At the ωB97M-V/SMD//B3LYP-D4 with no outer waters level, aqueous [RhCl5(H2O)]²⁻ (octahedral, singlet) shows a highest occupied molecular orbital (HOMO) energy of -8.944 eV, a lowest virtual orbital energy εL (possibly a diffuse state) of 0.049 eV, a solvation energy ΔE_solv in implicit solvent of -727.0 kJ/mol and a total dipole moment (COM origin) of 7.54 D.
At the ωB97M-V/SMD//B3LYP-D4 with no outer waters level, [Ga(C2H7NO)(H2O)4]3+ in water (octahedral, singlet, ligand bound by 1 alcohol OH and 1 amine N, protonated at coordinated alcohol O; ligand, in any protonation state: ethanolamine) shows a highest occupied molecular orbital (HOMO) energy of -11.982 eV, a lowest virtual orbital energy εL (possibly a diffuse state) of 0.140 eV, a solvation energy ΔE_solv in implicit solvent of -1894.0 kJ/mol and a total dipole moment (COM origin) of 7.62 D.
At the ωB97M-V/SMD//B3LYP-D4 with no outer waters level, [Bi(C6H5N3)(H2O)8]3+ in water (tricapped trigonal prismatic, singlet, ligand bound by 1 ring N, protonated at ring N; ligand, in any protonation state: benzotriazole) shows a highest occupied molecular orbital (HOMO) energy of -9.385 eV, a lowest virtual orbital energy εL (possibly a diffuse state) of 0.084 eV, a solvation energy ΔE_solv in implicit solvent of -1622.3 kJ/mol and a total dipole moment (COM origin) of 7.41 D.
At the ωB97M-V/SMD//B3LYP-D4 with no outer waters level, [Sn(NH2OH)(OH)4(H2O)]⁰(aq) (distorted octahedral, singlet, ligand bound by 1 amine N, protonated at O on N; ligand, in any protonation state: hydroxylamine) shows a highest occupied molecular orbital (HOMO) energy of -10.622 eV, a lowest virtual orbital energy εL (possibly a diffuse state) of 0.289 eV, a solvation energy ΔE_solv in implicit solvent of -159.0 kJ/mol and a total dipole moment of 9.50 D.
According to ωB97M-V/SMD//B3LYP-D4 with no outer waters, [Ti(H3SiO4)(OH)5]²⁻(aq) (octahedral, singlet, ligand bound by 1 O, protonated at O ×3; ligand, in any protonation state: silicate) has a highest occupied molecular orbital (HOMO) energy of -9.763 eV, a lowest virtual orbital energy εL (possibly a diffuse state) of 0.760 eV, a solvation energy ΔE_solv in implicit solvent of -850.5 kJ/mol and a total dipole moment (COM origin) of 2.87 D.
According to ωB97M-V/SMD//B3LYP-D4 with no outer waters, [Ru(NH3)4(H2O)2]²⁺ in aqueous solution (oct., spin mult. 1) has a highest occupied molecular orbital (HOMO) energy of -7.688 eV, a lowest virtual orbital energy εL (possibly a diffuse state) of 0.510 eV, a solvation energy ΔE_solv in implicit solvent of -823.1 kJ/mol and a total dipole moment (COM origin) of 3.29 D.
At the ωB97M-V/SMD//B3LYP-D4 with no outer waters level, GaCl6³⁻ (aq) (oct., spin mult. 1) shows a highest occupied molecular orbital (HOMO) energy of -8.684 eV, a lowest virtual orbital energy εL (possibly a diffuse state) of 0.534 eV, a solvation energy ΔE_solv in implicit solvent of -1488.0 kJ/mol and a total dipole moment (COM origin) of 0.02 D.
According to ωB97M-V/SMD//B3LYP-D4 with no outer waters, [Hf(C6H5O2)(OH)(H2O)5]²⁺ in aqueous solution (dodecahedral, singlet, ligand bound by 1 phenolic O and 1 phenolic OH, protonated at coordinated phenolic O; ligand, in any protonation state: catecholate) has a highest occupied molecular orbital (HOMO) energy of -8.353 eV, a lowest virtual orbital energy εL (possibly a diffuse state) of 0.391 eV, a solvation energy ΔE_solv in implicit solvent of -923.0 kJ/mol and a total dipole moment (COM origin) of 16.61 D.
At the ωB97M-V/SMD//B3LYP-D4 with no outer waters level, [Mn(C3H4N2)(H2O)5]²⁺ in aqueous solution (octahedral, sextet, ligand bound by 1 ring N, protonated at ring N; ligand, in any protonation state: imidazole) shows a highest occupied molecular orbital (HOMO) energy of -9.298 eV, a lowest virtual orbital energy εL (possibly a diffuse state) of 0.359 eV, a solvation energy ΔE_solv in implicit solvent of -802.6 kJ/mol and a total dipole moment (COM origin) of 9.45 D.
According to ωB97M-V/SMD//B3LYP-D4 with no outer waters, [Ru(C2H3N)(H2O)5]3+ in water (octahedral, doublet, ligand bound by 1 N; ligand, in any protonation state: acetonitrile) has a highest occupied molecular orbital (HOMO) energy of -10.745 eV, a lowest virtual orbital energy εL (possibly a diffuse state) of -1.981 eV, a solvation energy ΔE_solv in implicit solvent of -1827.1 kJ/mol and a total dipole moment (COM origin) of 3.06 D.
At the ωB97M-V/SMD//B3LYP-D4 with no outer waters level, aqueous [Co(C6H5O7)(H2O)3] (octahedral, singlet, ligand bound by 1 alcohol O and 2 carboxyl O, protonated at carboxyl O; ligand, in any protonation state: citrate) shows a highest occupied molecular orbital (HOMO) energy of -9.807 eV, a lowest virtual orbital energy εL (possibly a diffuse state) of -0.098 eV, a solvation energy ΔE_solv in implicit solvent of -246.1 kJ/mol and a total dipole moment of 18.82 D.
At the ωB97M-V/SMD//B3LYP-D4 with no outer waters level, aqueous [Au(NH3)(H2O)]⁺ (linear, singlet) shows a highest occupied molecular orbital (HOMO) energy of -10.090 eV, a lowest virtual orbital energy εL (possibly a diffuse state) of 0.643 eV, a solvation energy ΔE_solv in implicit solvent of -280.1 kJ/mol and a total dipole moment (COM origin) of 2.23 D.
According to ωB97M-V/SMD//B3LYP-D4 with no outer waters, [In(C3H11N2)(OH)(H2O)4]3+ in water (octahedral, singlet, ligand bound by 1 amine N, protonated at amine N; ligand, in any protonation state: 1,3-diaminopropane) has a highest occupied molecular orbital (HOMO) energy of -11.175 eV, a lowest virtual orbital energy εL (possibly a diffuse state) of -0.010 eV, a solvation energy ΔE_solv in implicit solvent of -1743.4 kJ/mol and a total dipole moment (COM origin) of 6.47 D.
According to ωB97M-V/SMD//B3LYP-D4 with no outer waters, aqueous [NbO2(OH)3]²⁻ (distorted trigonal bipyramidal, singlet) has a highest occupied molecular orbital (HOMO) energy of -9.472 eV, a lowest virtual orbital energy εL (possibly a diffuse state) of 0.938 eV, a solvation energy ΔE_solv in implicit solvent of -938.4 kJ/mol and a total dipole moment (COM origin) of 3.93 D.
At the ωB97M-V/SMD//B3LYP-D4 with no outer waters level, [Cr(NH3)4(OH)(H2O)]²⁺ in aqueous solution (octahedral, S = 3/2) shows a highest occupied molecular orbital (HOMO) energy of -9.950 eV, a lowest virtual orbital energy εL (possibly a diffuse state) of 0.469 eV, a solvation energy ΔE_solv in implicit solvent of -896.8 kJ/mol and a total dipole moment (COM origin) of 9.19 D.
According to ωB97M-V/SMD//B3LYP-D4 with no outer waters, [Fe(C6H5O2)(H2O)4]²⁺ in aqueous solution (octahedral, sextet, ligand bound by 1 phenolic O and 1 phenolic OH, protonated at coordinated phenolic O; ligand, in any protonation state: catecholate) (remark: a ligand is largely a radical, so the oxidation state is only formal) has a highest occupied molecular orbital (HOMO) energy of -8.714 eV, a lowest virtual orbital energy εL (possibly a diffuse state) of -2.394 eV, a solvation energy ΔE_solv in implicit solvent of -823.9 kJ/mol and a total dipole moment (COM origin) of 12.86 D.
At the ωB97M-V/SMD//B3LYP-D4 with no outer waters level, [Co(C2O4)(H2O)4]⁰(aq) (octahedral, quartet, ligand bound by 2 carboxyl O; ligand, in any protonation state: oxalate) shows a highest occupied molecular orbital (HOMO) energy of -9.440 eV, a lowest virtual orbital energy εL (possibly a diffuse state) of 0.526 eV, a solvation energy ΔE_solv in implicit solvent of -352.4 kJ/mol and a total dipole moment of 27.79 D.
According to ωB97M-V/SMD//B3LYP-D4 with no outer waters, aqueous HP2O7³⁻ (singlet, protonated at phosphoryl O; ligand, in any protonation state: pyrophosphate) has a highest occupied molecular orbital (HOMO) energy of -8.922 eV, a lowest virtual orbital energy εL (possibly a diffuse state) of 1.049 eV, a solvation energy ΔE_solv in implicit solvent of -1873.4 kJ/mol and a total dipole moment (COM origin) of 8.64 D.
According to ωB97M-V/SMD//B3LYP-D4 with no outer waters, aqueous-phase [Co(C3H4N2)(OH)(H2O)4]+ (octahedral, quartet, ligand bound by 1 ring N, protonated at ring N; ligand, in any protonation state: pyrazole) has a highest occupied molecular orbital (HOMO) energy of -9.345 eV, a lowest virtual orbital energy εL (possibly a diffuse state) of 0.520 eV, a solvation energy ΔE_solv in implicit solvent of -291.5 kJ/mol and a total dipole moment (COM origin) of 4.74 D.
According to ωB97M-V/SMD//B3LYP-D4 with no outer waters, C2H3N3 in water (singlet, protonated at ring N; ligand, in any protonation state: 1,2,3-triazole) has a highest occupied molecular orbital (HOMO) energy of -9.807 eV, a lowest virtual orbital energy εL (possibly a diffuse state) of 1.393 eV, a solvation energy ΔE_solv in implicit solvent of -44.7 kJ/mol and a total dipole moment of 6.31 D.
According to ωB97M-V/SMD//B3LYP-D4 with no outer waters, aqueous [Si(C4H4O6)(OH)3]⁻ (trigonal bipyramidal, singlet, ligand bound by 1 alcohol O and 1 carboxyl O, protonated at alcohol O and carboxyl O; ligand, in any protonation state: L-tartrate) has a highest occupied molecular orbital (HOMO) energy of -10.088 eV, a lowest virtual orbital energy εL (possibly a diffuse state) of 0.726 eV, a solvation energy ΔE_solv in implicit solvent of -274.4 kJ/mol and a total dipole moment (COM origin) of 5.18 D.
According to ωB97M-V/SMD//B3LYP-D4 with no outer waters, aqueous-phase [Fe(C2H7O7P2)(OH)(H2O)4]+ (octahedral, sextet, ligand bound by 1 phosphoryl O, protonated at alcohol O and phosphoryl O ×3; ligand, in any protonation state: 1-hydroxyethane-1,1-diphosphonate) has a highest occupied molecular orbital (HOMO) energy of -10.079 eV, a lowest virtual orbital energy εL (possibly a diffuse state) of -1.464 eV, a solvation energy ΔE_solv in implicit solvent of -488.2 kJ/mol and a total dipole moment (COM origin) of 27.21 D.
According to ωB97M-V/SMD//B3LYP-D4 with no outer waters, aqueous [Ti(OH)(H2O)5]²⁺ (octahedral, doublet) has a highest occupied molecular orbital (HOMO) energy of -8.964 eV, a lowest virtual orbital energy εL (possibly a diffuse state) of 0.325 eV, a solvation energy ΔE_solv in implicit solvent of -974.2 kJ/mol and a total dipole moment (COM origin) of 11.04 D.
According to ωB97M-V/SMD//B3LYP-D4 with no outer waters, [WO(C6H4O2)(C6H5O2)(OH)]⁰(aq) (distorted octahedral, singlet, ligand bound by 3 phenolic O and 1 phenolic OH, protonated at coordinated phenolic O; ligand, in any protonation state: catecholate) has a highest occupied molecular orbital (HOMO) energy of -8.302 eV, a lowest virtual orbital energy εL (possibly a diffuse state) of -0.482 eV, a solvation energy ΔE_solv in implicit solvent of -82.0 kJ/mol and a total dipole moment of 9.86 D.
At the ωB97M-V/SMD//B3LYP-D4 with no outer waters level, aqueous-phase [Al(C4H2O4)(H2O)4]+ (octahedral, singlet, ligand bound by 2 carboxyl O; ligand, in any protonation state: maleate) shows a highest occupied molecular orbital (HOMO) energy of -10.219 eV, a lowest virtual orbital energy εL (possibly a diffuse state) of 0.283 eV, a solvation energy ΔE_solv in implicit solvent of -513.4 kJ/mol and a total dipole moment (COM origin) of 24.04 D.
At the ωB97M-V/SMD//B3LYP-D4 with no outer waters level, aqueous [Au(C2O4)(OH)(H2O)] (square planar, singlet, ligand bound by 2 carboxyl O; ligand, in any protonation state: oxalate) shows a highest occupied molecular orbital (HOMO) energy of -10.618 eV, a lowest virtual orbital energy εL (possibly a diffuse state) of -1.427 eV, a solvation energy ΔE_solv in implicit solvent of -144.2 kJ/mol and a total dipole moment of 14.48 D.
According to ωB97M-V/SMD//B3LYP-D4 with no outer waters, aqueous HPO4²⁻ (singlet, protonated at phosphoryl O; ligand, in any protonation state: phosphate) has a highest occupied molecular orbital (HOMO) energy of -8.876 eV, a lowest virtual orbital energy εL (possibly a diffuse state) of 1.120 eV, a solvation energy ΔE_solv in implicit solvent of -1017.7 kJ/mol and a total dipole moment (COM origin) of 5.08 D.
According to ωB97M-V/SMD//B3LYP-D4 with no outer waters, [VO(H3SiO4)(OH)2]⁰(aq) (tetrahedral, singlet, ligand bound by 1 O, protonated at O ×3; ligand, in any protonation state: silicate) has a highest occupied molecular orbital (HOMO) energy of -11.484 eV, a lowest virtual orbital energy εL (possibly a diffuse state) of -0.313 eV, a solvation energy ΔE_solv in implicit solvent of -99.8 kJ/mol and a total dipole moment of 2.35 D.
According to ωB97M-V/SMD//B3LYP-D4 with no outer waters, aqueous [Pd(C6H4N3)(H2O)3]⁺ (square planar, singlet, ligand bound by 1 ring N; ligand, in any protonation state: benzotriazole) has a highest occupied molecular orbital (HOMO) energy of -8.774 eV, a lowest virtual orbital energy εL (possibly a diffuse state) of -0.512 eV, a solvation energy ΔE_solv in implicit solvent of -306.9 kJ/mol and a total dipole moment (COM origin) of 12.78 D.
At the ωB97M-V/SMD//B3LYP-D4 with no outer waters level, [Ba(NH3)(H2O)8]²⁺ in aqueous solution (capped square antiprismatic, singlet) shows a highest occupied molecular orbital (HOMO) energy of -10.840 eV, a lowest virtual orbital energy εL (possibly a diffuse state) of 0.206 eV, a solvation energy ΔE_solv in implicit solvent of -771.0 kJ/mol and a total dipole moment (COM origin) of 8.27 D.
According to ωB97M-V/SMD//B3LYP-D4 with no outer waters, [VF5(OH)]- in aqueous media (oct., spin mult. 1) has a highest occupied molecular orbital (HOMO) energy of -12.026 eV, a lowest virtual orbital energy εL (possibly a diffuse state) of -2.066 eV, a solvation energy ΔE_solv in implicit solvent of -232.9 kJ/mol and a total dipole moment (COM origin) of 4.36 D.
At the ωB97M-V/SMD//B3LYP-D4 with no outer waters level, aqueous-phase [AlF(OH)(H2O)4]+ (oct., spin mult. 1) shows a highest occupied molecular orbital (HOMO) energy of -10.823 eV, a lowest virtual orbital energy εL (possibly a diffuse state) of 0.385 eV, a solvation energy ΔE_solv in implicit solvent of -346.7 kJ/mol and a total dipole moment (COM origin) of 5.26 D.